Simulation summary

With RPBE+D4, we obtain for Ru diffusion along the coincidence interface of Cu(111) with two sheets of graphene (12 surface cells on 13 of graphene, rotated 16.1°, with graphene strained by -1.5% and -1.5%) (remark: the same calculation in r2SCAN missed its lab check; an idealized interface; its electronic state is unsure; its dispersion energy is unsure) a barrier to ruthenium migration by an interstitial or interstitialcy mechanism along [$\bar{1}$01] of 0.97 eV and a barrier to ruthenium migration by an interstitial or interstitialcy mechanism along [1$\bar{2}$1] of 0.97 eV.
With PBEsol on r2SCAN geometries, we obtain for one impact of a neutral 25 eV Ar atom on β-Si$_{3}$N$_{4}$(0001) covered with OH (6.0 nm⁻²) and NH (6.0 nm⁻²) (incident along the normal, aimed at a point 0.1 Å from the highest Si atom, on a line that passes 0.96 Å from O 1.2 Å above the top and 1.84 Å from H 1.1 Å above the top, slab at 0 K, at the moment of the greatest force on the projectile) (remark: not checked against measurements; one trajectory, not a mean) a P.E. w.r.t. the resting slab and a non-interacting projectile of 5.75 eV.
Calculations on the reactant complex (RC) for the ligand-exchange reaction MoOF$_{4}$ + Al(C$_{2}$H$_{5}$)$_{3}$ → MoO(C$_{2}$H$_{5}$)F$_{3}$ + Al(C$_{2}$H$_{5}$)$_{2}$F in the gas phase (S = 0) with ωB97X-D3(BJ) yield a S$_{rel}$ (298 K, 1 bar, separated reactants as zero) of -169.6 J/(mol K), a d(Mo–C) of the additional bond between the reactants of 3.23 Å, an order of the additional molybdenum-carbon bond between the two reacting species from Mayer analysis of 0.12 and a Hirshfeld partial charge summed over the first reactant's atoms of 0.17 e.
With r2SCAN on HSE06 geometries, we obtain for a Li dopant on a Mg site adjacent to a N dopant on an O site in magnesium oxide (MgO) (Fm$\bar{3}$m) (charge +1, spin 1/2, about C1 symmetry, nucleus: O with 5 Mg at 2.02 to 2.07 Å and 1 Li at 2.30 Å, 2.73 Å from the atom with the most spin) (remark: this charge is never the stable one; in a test radical the isotropic part was over 25% off the all-electron value) an a$_{iso}$(¹⁷O) of -5.82 MHz and an anisotropic ¹⁷O hyperfine coupling constant b (A∥ = a + 2b) of -5.31 MHz.
With rev-vdW-DF2, we obtain for an ordered monolayer of the thiol C6H6S (R-SH → RS* + ½ H2, R = phenyl) on pristine Ir(111) (3.93 × 10¹⁴ molecules/cm², 2 per cell) (remark: this kind of calculation missed its lab check; such changes were mostly too negative) a ΔΦ of -1.88 eV.
With HSE06 on r2SCAN geometries, we obtain for an O atom (bonded to 1 Ga and 3 Zn; to 1 Ga and 2 Zn without the defect; 3.34 Å from the defect) at an O vacancy (charge 0; the missing O was bonded to 1 Ga and 3 Zn; nearest metals Zn at 1.7 Å, Zn at 1.8 Å, Zn at 1.9 Å, Ga at 3.0 Å and Zn at 3.2 Å) in amorphous GaZnO_x (Ga/Zn = 1/2) (remark: such values missed their lab check; a learned potential made the glass; includes a lasting rearrangement of the glass) a ¹⁷O C_Q of -3.55 MHz.
With RPBE//rev-vdW-DF2, we obtain for CH$_{3}$ coadsorbed with EtCp on Ru(10$\bar{1}$5) (EtCp preadsorbed at 1.8 nm⁻²) (1.69 nm² of surface per periodic cell) (remark: the same calculation in rev-vdW-DF2 missed its lab check on clean surfaces; the clean surface's cell may differ in width) a change in adsorption energy relative to the clean surface (positive = weaker binding) of 0.27 eV.
With r2SCAN, we obtain for an O atom (neighbours Ga at 1.83 Å (which has 2 O), In at 2.07 Å (5 O), In at 2.08 Å (5 O); 2.58 Å from the defect) at an O vacancy holding one H (charge 0; as H on metal; the missing O was bonded to 3 In; nearest metals Ga at 2.0 Å, In at 2.3 Å, In at 2.3 Å, In at 2.6 Å and In at 3.7 Å) in a-InGaZnO (In:Ga:Zn = 4:1:1) (remark: a learned potential made the glass; the structure isn't a minimum in HSE06; it may ionize in a larger cell; this form is never the stable one in HSE06) a s-projected atomic spin population (PAW sphere) of 0.003 electrons and a p-electron spin moment of the atom within its PAW sphere of 0.059 electrons.
Calculations on a Mg dopant on a B site adjacent to a N vacancy defect in zinc-blende boron nitride (ground-state configuration in each charge state) with HSE06 (remark: not checked against measurements) yield a CTL (+1/0) referenced to the valence band edge, cell volume changed hydrostatically by -1.5% of 0.914 eV, a CTL (+1/0) referenced to the valence band edge, cell volume changed hydrostatically by +1.5% of 1.056 eV, a (+1/0) transition level above the valence band maximum under -2% biaxial (001) in-plane strain, for the lowest-energy orientation of 0.746 eV, a (+1/0) transition level above the valence band maximum under +2% biaxial (001) in-plane strain, for the lowest-energy orientation of 0.964 eV, an ε(+1/0) − E$_{VBM}$ for the lowest-energy orientation under [110] uniaxial stress at -1% strain of 0.922 eV and an ε(+1/0) − E$_{VBM}$ for the lowest-energy orientation under [110] uniaxial stress at +1% strain of 1.000 eV.
Calculations on the dissociation SiH$_{4}$* → SiH$_{3}$* + H* on the mixed Ni/Si-terminated NiSi(111) surface precovered with 1.9 dmap per nm² (1.54 nm² cell, dmap: 1-dimethylamino-2-propoxide) with RPBE//rev-vdW-DF2 (remark: the layer has a lower arrangement that the search missed; it binds differently on the clean surface; the clean surface's cell may differ in width; the clean surface's value is doubtful) yield a transition-state energy relative to that on the clean surface, both referenced to the gas phase of 0.40 eV.
Calculations on an O atom (bonded to 4 In; 2.61 Å from the defect) at interstitial H (charge +1; as a hydroxyl; nearest metals In at 2.5 Å, In at 2.6 Å, In at 2.7 Å, In at 2.8 Å and In at 3.0 Å) in amorphous In$_{2}$O$_{3}$ with LAK on r2SCAN geometries (remark: such values missed their lab check; a learned potential made the glass) yield a ¹⁷O C_Q of 2.30 MHz.
With r2SCAN+rVV10, we obtain for the reaction Si-O + CH3OH → Si-OCH3 + H-O of one molecule with one Si-O bond in a-Zn$_{2}$SiO$_{4}$ (for one 1.58 Å Si–O bond chosen for a low-energy transition state, attacked Si bonded to 4 O, leaving O bonded to 1 Si and 1 Zn with a bond angle of 136°) (remark: this method missed its lab check on reaction energies; a learned potential made the glass; other bonds change too; the search is unsure in glasses with a metal; the attacked bond doesn't fully break; counted from a lower form of the glass) a product-state energy with the free molecule plus empty glass as the zero of energy (negative = more stable) of -0.13 eV.
Calculations on an In atom (bonded to 6 O; 3.45 Å from the defect) at an O vacancy (charge +2; the missing O was bonded to 1 In and 2 Ga; nearest metals Ga at 2.1 Å, Ga at 2.2 Å, In at 2.8 Å, In at 3.4 Å and In at 3.5 Å) in a-InGaZnO (In:Ga:Zn = 3:1:1) with LAK on r2SCAN geometries (remark: such values missed their lab check, which had only other elements; a learned potential made the glass) yield a nuclear quadrupole interaction constant C_Q(¹¹⁵In) of 163 MHz.
Calculations on substitutional B adjacent to interstitial Ni in diamond cubic silicon (Fd$\bar{3}$m) (q = 0, S = 1/2, approximate Cs symmetry) with r2SCAN on HSE06 geometries (remark: another electronic state than HSE06's) yield a combined contribution of all boron atoms to the net spin magnetisation of 0.01 electrons, a combined contribution of all nickel atoms to the net spin magnetisation of 0.19 electrons and a combined contribution of all silicon atoms to the net spin magnetisation of 0.81 electrons.
With r2SCAN, we obtain for a Ga atom (bonded to 5 O; 3.87 Å from the defect) at an O vacancy with one H 2.3 Å away (charge -1; as H on metal; the missing O was bonded to 1 In and 3 Ga; the metals nearest to the vacant site are Ga at 1.6 Å, Ga at 1.7 Å, Ga at 2.3 Å, In at 2.7 Å and Ga at 3.3 Å) in amorphous In-Ga oxide (In:Ga = 1:2) (remark: such values missed their lab check; a learned potential made the glass; metals trap two of the electrons, and in HSE06 such forms are almost never as stable as charge +1) a nuclear quadrupole coupling constant C_Q of ⁷¹Ga of 12.4 MHz and a quadrupolar asymmetry parameter η$_{Q}$ of 0.88.
Calculations on a 3-atom Zn cluster on monolayer 1T-SnS2 (lowest form found, unreacted with the surface) with PBEsol (remark: the same calculation in r2SCAN+rVV10 missed its lab check; the flat form isn't level) yield a ΔE per atom relative to bulk metal of 0.69 eV and an E$_{bind}$ per atom, free-atom reference (positive = stable) of 0.90 eV.